DFT results

Compound, System, Functional, Remark, Result
uncovered (0001) face of cobalt, "surface Co atom (bonded to 9 Co, and to C of the adsorbate; 0.2 Å above the adsorbate-free surface's top heavy atom; one of 2 alike) beside intact adsorbed Mo(CO)6, surface concentration Γ = 1.19 nm⁻²", r2SCAN ΔSCF on r2SCAN+rVV10 geometries, "its lab check passed, but had no case like this; at best metastable, as a reacted form is lower; about the mean of a spin-split line", Co 2p3/2 relative binding energy (substrate line set to zero) -0.09 eV; initial-state contribution to the Co 2p3/2 core-level shift relative to the substrate peak -0.16 eV; final-state (screening) contribution to the Co 2p3/2 binding energy shift from the substrate line 0.07 eV
"bare CoSi2(111), ending in a Si-Co-Si trilayer", "surface Co atom (bonded to 7 Si, and to Ga of the adsorbate; 0.6 Å below the adsorbate-free surface's top heavy atom) beside reacted GaEt3 (split into C4H10Ga (on Co and Si) and C2H5 (on Si)), coverage 0.91 per nm²", RPBE ΔSCF on r2SCAN+rVV10 geometries, "its lab check passed, but had no case like this; other products may be lower", Co 2p3/2 relative binding energy (substrate line set to zero) -0.22 eV